With ωB97X-D3(BJ), we obtain for gaseous Sb(OH)(OiPr)2⁻ (doublet, anion of: hydroxodiisopropoxoantimony) a shortest Sb-O distance (center to ligand) of 1.993 Å, a longest Sb-O distance (center to ligand) of 2.197 Å, a smallest O-Sb-O angle of 77 degrees and a largest O-Sb-O angle of 163 degrees.

With GGA-PBEsol, we obtain for the band of the symmetric Si-C stretch of CH3 bonded to Si (one mode per cell) at the reacting site after the step O-H* + SiMe3(NMe2) → O-SiMe3* + HNMe2 on (110) face of GaAs whose topmost Ga atoms each carry one OH and whose topmost As atoms each carry one H (supercell cross-section 1.4 nm²) (remark: not checked against measurements; the product may have lower forms) an infrared intensity (per cell, field normal to the surface) of 0.0 km/mol.

With rev-vdW-DF2, we obtain for the band of the O-H stretch of weakly hydrogen-bonded OH bonded to Si (the lower in wavenumber of 2 such; one mode per cell) at the reacting site after the step O-H* + BCl3 → O-BCl2* + HCl on low-cristobalite SiO2(101) (single-silanol coverage: 4.9 nm⁻²) (supercell cross-section 1.6 nm²) (remark: such values missed their lab check in r2SCAN+rVV10; the product may have lower forms) a harmonic wavenumber of 3541 cm-1.

With r²SCAN ΔSCF on r²SCAN+rVV10 geometries, we obtain for a surface Ti atom (bonded to 3 N, and to O and C of the adsorbate; 0.8 Å above the adsorbate-free surface's top heavy atom) beside intact adsorbed hexafluoroacetylacetone (enol) on TiN(111), with a full layer of NH in the places of the next N (coverage 1.08 per nm²) (remark: its lab check passed, but had no case like this; an idealized termination; a bond of the surface opens) a core-level Ti 2p3/2 binding-energy shift (relative to the substrate's own line) of 0.65 eV, an initial-state part of the Ti 2p3/2 shift (relative to the substrate's own line) of -0.27 eV and a final-state (screening) part of the Ti 2p3/2 shift (relative to the substrate's own line) of 0.92 eV.

With HSE, we obtain for an N dangling bond (backed by two Si) near the interface of Si3N4 on the polar faces of GaN (2.7 Å into the amorphous Si3N4 from interface 1, the Ga face, (0001), of GaN against Si3N4) (remark: one site in one model; shallow levels aren't counted; the carrier is trapped on other atoms nearby) a stable charge with the Fermi level at the VBM of GaN of 1 e and a stable charge with the Fermi level at the CBM of GaN of -1 e.

With HSE, we obtain for an osmium-for-aluminum substitution in alpha-Al2O3 [R-3c, No. 167] (charge -2, spin 1/2, about C1 symmetry, nucleus: Os with 6 O at 2.08 to 2.39 Å, part of the defect and with the most spin) (remark: transition-metal guests' couplings missed their lab check; this charge is never the stable one; much of the isotropic part may be the PAW potential's error; the PAW potential made test molecules' isotropic parts too large; the orbital term is left out, and may be large; the isotropic part lacks core polarization; in a test radical the isotropic part was over 25% off the all-electron value) a principal ¹⁸⁹Os hyperfine value (smallest in size) of 755 MHz, a principal ¹⁸⁹Os hyperfine value (middle in size) of 763 MHz and a principal ¹⁸⁹Os hyperfine value (largest in size) of 913 MHz.

With r²SCAN ΔSCF on HSE06 geometries, we obtain for a Si atom (bonded to 3 O at 1.62 to 1.65 Å and 1 Si at 2.56 Å; 1.3 Å from the defect's centre; 1.7 Å into the amorphous SiO2 from the interface) at an O vacancy (charge 0; 2.2 Å into the amorphous SiO2 from the interface) in a stack of SiO2 on Si0.75Ge0.25(001) pseudomorphic to Si (remark: atoms' shifts narrowly missed their lab check; one small model of the interface; the alloy is an ordered stand-in; the frozen core made Si's shifts 12% too large in test molecules; includes this model's interface dipole) a core-level Si 2p binding-energy shift (relative to the mean line inside the Si0.75Ge0.25 without the defect) of 3.25 eV.

With ωB97M-V/C-PCM//B3LYP-D4, we obtain for the aqueous cleavage of the Si-H bond of Si(SiH3)2F-H (a cluster model of silicon) by NH2O⁻ (3 further explicit waters, etchant at 1 mol/L, associative path) (remark: this method missed its lab check) a Gibbs energy barrier at 25 °C (largest rise from the reactants or any minimum reached first, even off the path) of 79.9 kJ/mol and a log10 of the Eyring rate per bond in s⁻¹ (25 °C, 1 mol/L of etchant) of -1.2.

Calculations on vacancy-assisted bismuth migration in Al1 Sc1 [Pm-3m, No. 221] (starting from Bi_Sc + V_Sc, lowest-energy pair with Bi moved to the Al site) with RPBE on r²SCAN geometries (remark: not checked against measurements; may not be converged with the cell's size; the host rearranges differently round the pair and the lone vacancy) yield a solute-vacancy binding energy (positive if they attract) of 0.51 eV.

With PBEsol on HSE06 geometries, we obtain for an O vacancy with added H (charge +3; 0.9 Å into the amorphous HfO2 from the interface; nearest its centre are H at 0.0 Å, O at 1.0 Å and O at 2.3 Å) in a stack of amorphous HfO2 on amorphous SiO2 (remark: atoms' shifts narrowly missed their lab check; one small model of the interface; includes a wider rearrangement of the stack; atoms move off their sites; the passivant doesn't stay bonded at the defect) an initial-state O 1s binding-energy shift caused by the defect (one atom 2.9 Å from the defect's centre) of 0.30 eV, an initial-state O 1s binding-energy shift caused by the defect (one atom 3.3 Å from the defect's centre, the lower in value of 2 sorts there) of 0.15 eV, an initial-state O 1s binding-energy shift caused by the defect (one atom 3.3 Å from the defect's centre, the higher in value of 2 sorts there) of 0.90 eV, an initial-state Si 2p binding-energy shift caused by the defect (one atom 3.3 Å from the defect's centre) of 0.57 eV, an initial-state O 1s binding-energy shift caused by the defect (one atom 3.4 Å from the defect's centre) of 0.37 eV and an initial-state O 1s binding-energy shift caused by the defect (one atom 3.5 Å from the defect's centre) of -0.04 eV.

Calculations on the encounter complex of H2S with Rh(acac)(CO) before the gas-phase oxidative addition forming RhH(acac)(SH)(CO) (singlet; acac: acetylacetonate) with ωB97X-D3(BJ) yield a S-H distance (bond that the reaction breaks) of 1.35 Å, a S-H Mayer bond order (bond that the reaction breaks) of 0.95, a Rh-S distance (bond that the reaction forms) of 2.28 Å, a Rh-S Mayer bond order (bond that the reaction forms) of 0.73, a Rh-H distance (bond that the reaction forms) of 2.82 Å and a Rh-H Mayer bond order (bond that the reaction forms) of 0.00.

Calculations on the reaction O-H* + Si2Cl6 → O-Si(SiCl3)Cl2* + HCl (first ligand exchange; SiCl3 = trichlorosilyl) on 2×1-reconstructed silicon (100) surface with each dimer capped by one OH and one H, every OH at the same end along the row (slab area 1.18 nm² per cell) with HSE06-D3(BJ)//r²SCAN+rVV10 with a CCSD(T) cluster correction (remark: r2SCAN+rVV10 missed its lab check on barriers; a higher saddle may lie on the way; a lower path may exist) yield an activation barrier (from the adsorbed state) of 0.57 eV, a transition-state energy (relative to the separated reactants) of -0.15 eV, a reverse barrier (from the adsorbed products) of 0.82 eV and an overall barrier (largest rise from any state to a later one, desorption included) of 0.57 eV.

With HSE06 on r²SCAN geometries, we obtain for an O atom (bonded to 2 In and 2 Ga; 3.61 Å from the defect) at an O vacancy with one H 3.5 Å away (charge -1; as H on metal; the missing O was bonded to 3 In and 1 Ga; the metals nearest to the vacant site are In at 1.6 Å, In at 1.8 Å, In at 2.2 Å, Zn at 3.5 Å and Ga at 3.6 Å) in amorphous InGaZnO4 (a-InGaZnO4) (remark: such values missed their lab check; a learned potential made the glass; metals trap two of the electrons, and in HSE06 such forms are almost never as stable as charge +1; the sign means little, as η is near 1) a quadrupole coupling C_Q of ¹⁷O of 1.41 MHz.

With r²SCAN, we obtain for a cobalt-for-lanthanum substitution in hexagonal La2O3 a local moment on the Co atom (charge -2, in its PAW sphere) of 1.96 μB and a local moment on the Co atom (charge -3, in its PAW sphere) of 1.40 μB.

Calculations on transfer of CH2CHCH2 from adsorbed Pt(CH2CHCH2) to the Pt(111) surface, leaving a Pt adatom with r²SCAN+rVV10//rev-vdW-DF2 (remark: the same calculation in rev-vdW-DF2 missed its lab check) yield an activation barrier from the adsorbed reactant of 0.65 eV.

Calculations on the reactant complex of the gas-phase reaction Ru(C2H5)Cp(CO)2 + HOSiH2OSiH2OH → Ru(OSiH2OSiH2OH)Cp(CO)2 + C2H6 (singlet; path: proton relay through the neighboring OH; second reactant: a molecular model of a pair of neighbouring silanols; surface modeled: silica) with PBE0-D3(BJ)//ωB97X-D3(BJ) (remark: not checked against measurements) yield an enthalpy at 298 K relative to the separated reactants of -30.7 kJ/mol.

Calculations on Al(CH3)3Cl* on Ni(111) with rev-vdW-DF2 (remark: a bond is so stretched that an adsorbate may be little more than its pieces) yield a shortest bond from adsorbate Al to surface Ni of 2.35 Å, a shortest bond from adsorbate C to surface Ni of 2.06 Å, a shortest bond from adsorbate H to surface Ni of 1.74 Å, a shortest bond from adsorbate Cl to surface Ni of 2.38 Å, a C-H bond length within the adsorbate of 1.16 Å and a Al-C bond length within the adsorbate of 1.96 Å.

With B3LYP-D4/C-PCM, we obtain for the second intermediate in the aqueous cleavage of the Ge-Ge bond of Ge(OH)2F-GeH3 (a cluster model of germanium) by water (3 further explicit waters, in pure water, associative path; at this point: with the bond broken and a new group on the center) a Ge-Ge distance (bond to the leaving group) of 3.938 Å.

Calculations on HCl-mediated Ga–N bond scission in the GaN model cluster GaF2(H2O)-NHGa(OH)2(H2O) in water (with 3 extra waters treated explicitly, 1 mol L⁻¹ preassembled etchant, metal first coordinates the incoming group) with ωB97M-V/C-PCM//B3LYP-D4 (remark: this method missed its lab check; the metal has fewer neighbors than in many solids, so may react far more easily than its film; the metal may hold too few waters; ωB97M-V's barriers on metals are below measured ones; forms with a further bridge, which can be much lower, were left out) yield a Gibbs energy barrier at 25 °C (largest rise from the reactants or any minimum reached first) of 57.5 kJ/mol and a log10 of the Eyring rate per bond in s⁻¹ (25 °C, 1 mol/L of preassociated etchant) of 2.7.

With optB86b-vdW on r²SCAN geometries, we obtain for Zr migration by the vacancy mechanism in RuTi [Pm-3m] (on Ti's site, paired with a vacancy of Ti) (remark: not checked against measurements; an upper bound; activation energies built on it missed their lab check) a migration barrier (in all three dimensions) of 2.56 eV and a top of the highest hop in which the guest moves (above the lowest guest-vacancy pair) of 2.43 eV.

Calculations on outward diffusion of H at the Si-terminated C49-TiSi2(021) surface (axes a < c < b, the most weakly bound atom of an adsorbed layer of 9.8 H atoms/nm² (8 per cell), with the others left on the surface, from its most stable site 2.37 to 4.73 Å deep to that up to 2.37 Å deep, no tunneling) with rev-vdW-DF2 + harmonic transition-state theory (remark: not checked against measurements; the real surface would probably be partly covered by its own adatoms; metastable, as a structure with another adatom moved lies lower; a lower minimum on the inner side makes the barrier from there higher; the saddle leads to a state with another adatom moved) yield a log10 of the rate constant in s⁻¹ (200 °C) of 12.9, a log10 of the rate constant in s⁻¹ (300 °C) of 13.0 and a log10 of the rate constant in s⁻¹ (400 °C) of 13.0.

With RPBE on r²SCAN geometries, we obtain for vacancy-assisted rhodium migration in Ta [Im-3m, No. 229] (on the Ta sublattice, in a pair with one Ta vacancy) (remark: the same calculation in r2SCAN missed its lab check on differences between solutes) an activation energy of diffusion with equilibrium vacancies of 4.26 eV and an activation energy of diffusion at a fixed vacancy concentration of 1.31 eV.

With GGA-PBEsol, we obtain for diffusion of the pair of substitutional As and a vacancy on Si sites along the Σ11 (113)[1-10] symmetric tilt grain boundary in fluorite CoSi2 (remark: not checked against measurements; a lower path may exist) a migration barrier (along [1-10]) of 2.04 eV, a migration barrier (along [33-2]) of 2.48 eV, a migration barrier in the easiest direction minus the bulk's of 0.28 eV and a migration barrier in the easiest direction minus the bulk's, plus the segregation energy of -1.50 eV.

Calculations on interstitial O near the interface of amorphous Al2O3 on amorphous SiO2 (5.5 Å into the amorphous SiO2 from interface 1, bonded to 2 Si at charge +1, bonded to 2 Si at charge -2, Fermi level at the VBM of amorphous Al2O3, against O2 molecules) with HSE (remark: one site in one model; the defect moves or rebonds away from this site; not converged with the cell's size; not checked against measurements) yield a formation energy (charge +1) of 0.11 eV and a formation energy (charge 0) of 0.78 eV.